First-principles data

When wz-AlN:Mg,Si with 16.7% Mg and 16.7% Si as percentages of all cation sites ((0001) film, ε_xx = ε_yy = -2%, single SQS cell (Al₃₂Mg₈Si₈N₄₈), lowest unconstrained switching pathway found, 48 f.u. switched) is calculated with r²SCAN (remark: not checked against measurements), the ferroelectric switching barrier is 85.6 meV per formula unit.

We ran HSE06 on r2SCAN+rVV10 geometries on wz-ZnO:Li,B with 4.17% Li and 4.17% B as percentages of all cation sites (cell relaxed to zero stress, single Zn₄₄Li₂B₂O₄₈ SQS, all units switched together via the layered hexagonal phase) (remark: not checked against measurements) and found that its ferroelectric switching barrier is 136.1 meV per formula unit.

When polar orthorhombic (Pca21) ZrO2 with Ca on 6.25% of the cation sites and W on 6.25% of the cation sites (stress-free, one quasi-random Zr28Ca2W2O64 cell, uniform polarization reversal with oxygen crossing the cation planes, through Pbcm) is calculated with HSE06 on r2SCAN+rVV10 geometries (remark: not checked against measurements), the ferroelectric switching barrier is 149.9 meV per formula unit.

When wz-GaN:Mg,W with 37.5% Mg and 12.5% W as percentages of all cation sites (fully relaxed, one Ga₂₄Mg₁₈W₆N₄₈ SQS, lowest unconstrained polarization switching pathway found for 48 f.u.) is calculated with GGA-PBEsol (remark: not checked against measurements), the ferroelectric switching barrier is 58.1 meV per formula unit.

When HfO₂:Be (Pca2₁, 3.12% cation-site substitution, 1.56% of O sites vacant for charge balance) (film orientation (111), biaxial strain -2%, one Hf₃₁BeO₆₃ SQS, switching path: uniform, polar ↔ spacer layer swap) is calculated with GGA-PBEsol (remark: not checked against measurements), the ferroelectric switching barrier is 48.7 meV per formula unit, the energy of the switched state relative to the initial state, with the dopant sites unchanged is -5.1 meV per formula unit and the half of the polarisation reversal 2P_s along the c-axis is 51.8 μC cm⁻².

When HfO₂:Nd (Pca2₁, 6.25% cation-site substitution, 1.56% of O sites vacant for charge balance) (Hf₃₀Nd₂O₆₃ SQS (one configuration), (001) film strained biaxially by 0%, collective polarization reversal, anions crossing the cation planes, Pbcm-mediated) is calculated with r2SCAN+rVV10 (remark: not checked against measurements), the ferroelectric switching barrier is 156.8 meV per formula unit, the energy of the switched state relative to the initial state, with the dopant sites unchanged is 4.9 meV per formula unit and the half of the polarisation reversal 2P_s along the c-axis is 66.6 μC cm⁻².

We ran r2SCAN+rVV10 on wurtzite AlN with Be on 8.33% of the cation sites and Si on 8.33% of the cation sites (stress-free, one quasi-random Al40Be4Si4N48 cell, uniform polarization reversal through the layered hexagonal structure) (remark: not checked against measurements) and found that its ferroelectric switching barrier is 241.5 meV per formula unit, its energy of the switched state relative to the initial state, with the dopant sites unchanged is -2.1 meV per formula unit and its half of the polarisation reversal 2P_s along the c-axis is 137.8 μC cm⁻².

When wurtzite AlN with Mg on 12.5% of the cation sites and Zr on 12.5% of the cation sites, with the dopants filling whole columns along c (stress-free, Al36Mg6Zr6N48 cell, uniform polarization reversal through the layered hexagonal structure) is calculated with r2SCAN+rVV10 (remark: not checked against measurements), the ferroelectric switching barrier is 154.1 meV per formula unit, the energy of the switched state relative to the initial state, with the dopant sites unchanged is 4.2 meV per formula unit and the half of the polarisation reversal 2P_s along the c-axis is 115.2 μC cm⁻².

We ran DFT-LDA on ZrO₂:Zn (Pca2₁, 3.12% cation-site substitution, 1.56% of O sites vacant for charge balance) ((111) film, ε_xx = ε_yy = -2%, single SQS cell (Zr₃₁ZnO₆₃), lowest unconstrained switching pathway found, 32 f.u. switched) (remark: not checked against measurements) and found that its ferroelectric switching barrier is 15.1 meV per formula unit.

We ran HSE06 on r2SCAN+rVV10 geometries on wurtzite AlN with Fe on 4.17% of the cation sites (stress-free, one quasi-random Al46Fe2N48 cell, lowest unconstrained path found for polarization reversal in 48 formula units) (remark: not checked against measurements) and found that its ferroelectric switching barrier is 89.8 meV per formula unit.

We ran r2SCAN+rVV10 on aluminum-substituted ZrO₂ in the ferroelectric o-phase (Pca21) with a cation doping level of 6.25%, a compensating vacancy concentration of 1.56% of O sites and sequential dopant filling of adjacent (001) cation layers (stress-free Zr₃₀Al₂O₆₃ supercell, uniform polarization switching through the Pbcm phase, oxygen passing through the cation planes) (remark: not checked against measurements) and found that its ferroelectric switching barrier is 104.0 meV per formula unit, its energy of the switched state relative to the initial state, with the dopant sites unchanged is -0.1 meV per formula unit and its half of the polarisation reversal 2P_s along the c-axis is 69.9 μC cm⁻².

When the polar Pca2₁ phase of HfO₂ with 6.25 cat.% Sn ((111)-oriented film at +2% epitaxial strain, biaxial, one Hf₃₀Sn₂O₆₄ special quasirandom structure, uniform switching through the t-phase) is calculated with DFT-LDA (remark: not checked against measurements; the tetragonal structure is distorted), the ferroelectric switching barrier is 64.7 meV per formula unit, the energy of the switched state relative to the initial state, with the dopant sites unchanged is 4.2 meV per formula unit and the half of the polarisation reversal 2P_s along the c-axis is 50.1 μC cm⁻².

When polar orthorhombic (Pca21) ZrO2 with La on 3.12% of the cation sites, Sc on 3.12% of the cation sites and compensating vacancies on 1.56% of the O sites (stress-free, one quasi-random Zr30LaScO63 cell, uniform polarization reversal with oxygen crossing the cation planes, through Pbcm) is calculated with DFT-LDA (remark: not checked against measurements), the ferroelectric switching barrier is 126.3 meV per formula unit, the energy of the switched state relative to the initial state, with the dopant sites unchanged is -1.8 meV per formula unit and the half of the polarisation reversal 2P_s along the c-axis is 65.4 μC cm⁻².

We ran r²SCAN on HfO₂ (polar orthorhombic, No. 29) doped with Ba and Nb on 6.25% and 12.5% of the cation sites respectively (no applied stress, one quasirandom Hf₂₆Nb₄Ba₂O₆₄ supercell, single-domain homogeneous reversal, Pbcm-mediated, O crossing from one side of the cation planes to the other) (remark: not checked against measurements) and found that its ferroelectric switching barrier is 102.2 meV per formula unit, its energy of the switched state relative to the initial state, with the dopant sites unchanged is 1.9 meV per formula unit and its half of the polarisation reversal 2P_s along the c-axis is 66.9 μC cm⁻².

We ran r2SCAN+rVV10 on HfO₂:Y (Pca2₁, 6.25% cation-site substitution, 1.56% of O sites vacant for charge balance) (Hf₃₀Y₂O₆₃ SQS (one configuration), (111) film strained biaxially by 0%, collective polarization reversal, anions crossing the cation planes, Pbcm-mediated) (remark: not checked against measurements) and found that its ferroelectric switching barrier is 165.1 meV per formula unit, its energy of the switched state relative to the initial state, with the dopant sites unchanged is 3.1 meV per formula unit, its half of the polarisation reversal 2P_s along the c-axis is 67.5 μC cm⁻² and its spontaneous polarization in the film thickness direction is 39.2 μC cm⁻².

When magnesium-doped wurtzite ZnS (33.3% of cation sites) (fully relaxed, one Zn₃₂Mg₁₆S₄₈ SQS, lowest unconstrained polarization switching pathway found for 48 f.u.) is calculated with r²SCAN (remark: not checked against measurements), the ferroelectric switching barrier is 68.1 meV per formula unit.

When wz-AlN:Ca,Ti with 16.7% Ca and 16.7% Ti as percentages of all cation sites (Al₃₂Ca₈Ti₈N₄₈ SQS (one configuration), (0001) film strained biaxially by -2%, homogeneous +P to -P or reverse switching through the layered hexagonal structure) is calculated with r²SCAN (remark: not checked against measurements), the ferroelectric switching barrier is 485.9 meV per formula unit, the energy of the switched state relative to the initial state, with the dopant sites unchanged is -5.1 meV per formula unit and the half of the polarisation reversal 2P_s along the c-axis is 128.7 μC cm⁻².

We ran GGA-PBEsol on polar orthorhombic (Pca21) HfO2 with Ce on 12.5% of the cation sites ((111) film at -2% biaxial strain, one quasi-random Hf28Ce4O64 cell, uniform polarization reversal with oxygen crossing the cation planes, through Pbcm) (remark: not checked against measurements) and found that its ferroelectric switching barrier is 152.7 meV per formula unit, its energy of the switched state relative to the initial state, with the dopant sites unchanged is 7.0 meV per formula unit and its half of the polarisation reversal 2P_s along the c-axis is 70.4 μC cm⁻².

When polar orthorhombic (Pca21) ZrO2 with Y on 6.25% of the cation sites and V on 6.25% of the cation sites (stress-free, one quasi-random Zr28Y2V2O64 cell, uniform polarization reversal with oxygen crossing the cation planes, through Pbcm) is calculated with r2SCAN+rVV10 (remark: not checked against measurements), the ferroelectric switching barrier is 109.1 meV per formula unit, the energy of the switched state relative to the initial state, with the dopant sites unchanged is 6.5 meV per formula unit and the half of the polarisation reversal 2P_s along the c-axis is 79.7 μC cm⁻².

We ran r²SCAN on wurtzite-type ZnO containing Al at 12.5% of cation sites and charge-balancing cation vacancies at 6.25% of cation sites (cell relaxed to zero stress, single Zn₃₉Al₆O₄₈ SQS, all units switched together via the layered hexagonal phase) (remark: not checked against measurements) and found that its ferroelectric switching barrier is 70.9 meV per formula unit and its energy of the switched state relative to the initial state, with the dopant sites unchanged is -2.9 meV per formula unit.

We ran r²SCAN on polar orthorhombic (space group No. 29) ZrO₂ co-substituted with La (6.25% of cation sites) and Sc (6.25% of cation sites) plus compensating O-site vacancies (3.12% of O sites) (zero stress, single Zr₂₈La₂Sc₂O₆₂ SQS cell, homogeneous polarization switching with polar and spacer layers interchanged) (remark: not checked against measurements; a more distorted form of the stress-free polar phase is lower; includes an atom's hop to another site) and found that its ferroelectric switching barrier is 25.4 meV per formula unit, its energy of the switched state relative to the initial state, with the dopant sites unchanged is -1.2 meV per formula unit and its half of the polarisation reversal 2P_s along the c-axis is 41.4 μC cm⁻².

When wz-GaN:Zn,Sn with 16.7% Zn and 16.7% Sn as percentages of all cation sites (cell relaxed to zero stress, single Ga₃₂Zn₈Sn₈N₄₈ SQS, all units switched together via the layered hexagonal phase) is calculated with HSE06 on r2SCAN+rVV10 geometries (remark: not checked against measurements), the ferroelectric switching barrier is 392.5 meV per formula unit.

When the polar Pca2₁ phase of HfO₂ with 12.5 cat.% Ti (film orientation (111), biaxial strain +2%, one Hf₂₈Ti₄O₆₄ SQS, switching path: uniform, polar ↔ spacer layer swap) is calculated with DFT-LDA (remark: not checked against measurements), the ferroelectric switching barrier is 63.4 meV per formula unit, the energy of the switched state relative to the initial state, with the dopant sites unchanged is -1.3 meV per formula unit and the half of the polarisation reversal 2P_s along the c-axis is 49.0 μC cm⁻².

We ran r²SCAN on Hf₀.₇₅Zr₀.₂₅O₂:Ba (Pca2₁, 3.12% cation-site substitution, 1.56% of O sites vacant for charge balance) (no applied stress, one quasirandom Hf₂₃Zr₈BaO₆₃ supercell, single-domain homogeneous reversal, Pbcm-mediated, O crossing from one side of the cation planes to the other) (remark: not checked against measurements) and found that its ferroelectric switching barrier is 159.9 meV per formula unit, its energy of the switched state relative to the initial state, with the dopant sites unchanged is -1.2 meV per formula unit and its half of the polarisation reversal 2P_s along the c-axis is 65.7 μC cm⁻².